DFT results

r2SCAN with HSE06 band edges gives Mn on Zn's site in wurtzite ZnO (space group P63mc) a no. of unpaired electrons for defect charge +3 of 2, a no. of unpaired electrons for defect charge +2 of 3, a no. of unpaired electrons for defect charge +1 of 4 and a no. of unpaired electrons for defect charge 0 of 5.
r2SCAN with HSE06 band edges gives Mo on Mg's site in Sr2MgMoO6 (space group I4/m) (remark: further charges may be stable) a no. of unpaired electrons for defect charge +4 of 0.00, a no. of unpaired electrons for defect charge +3 of 1 and a no. of unpaired electrons for defect charge +1 of 3.
r2SCAN with HSE06 band edges gives N on O's site in Sr2CaWO6 (space group P21/c) (site 4e at 0.27 0.73 0.45) (remark: further charges may be stable) a no. of unpaired electrons for defect charge +3 of 0.00, a no. of unpaired electrons for defect charge +2 of 1, a no. of unpaired electrons for defect charge 0 of 1 and a no. of unpaired electrons for defect charge -1 of 0.00.
r2SCAN with HSE06 band edges gives phosphorus incorporated on the silicon sublattice in Zn₂SnSiAs₄ (space group #82) a no. of unpaired electrons for defect charge +1 of 0.00, a no. of unpaired electrons for defect charge 0 of 1 and a no. of unpaired electrons for defect charge -1 of 0.00.
r2SCAN with HSE06 band edges gives a vacant aluminum site in ZnAlAsS (space group #160) a no. of unpaired electrons for defect charge +3 of 0.00, a no. of unpaired electrons for defect charge +1 of 0.00, a no. of unpaired electrons for defect charge -2 of 1 and a no. of unpaired electrons for defect charge -3 of 0.00.
r2SCAN with HSE06 band edges gives N on O's site in Ga2Si2O7 (space group P21/c) (site 4e at 0.1 0.21 0.31) (remark: further charges may be stable) a no. of unpaired electrons for defect charge 0 of 1 and a no. of unpaired electrons for defect charge -1 of 0.00.
r2SCAN with HSE06 band edges predicts that arsenic incorporated on the selenium sublattice in LiTbSe₂ (space group #166) has a no. of unpaired electrons for defect charge +3 of 0.00, a no. of unpaired electrons for defect charge +1 of 2, a no. of unpaired electrons for defect charge 0 of 1 and a no. of unpaired electrons for defect charge -1 of 0.00.
r2SCAN with HSE06 band edges predicts that cobalt incorporated on the zinc sublattice in zinc gallium selenide (space group #111) (remark: further charges may be stable) has a no. of unpaired electrons for defect charge +1 of 4, a no. of unpaired electrons for defect charge 0 of 3 and a no. of unpaired electrons for defect charge -1 of 2.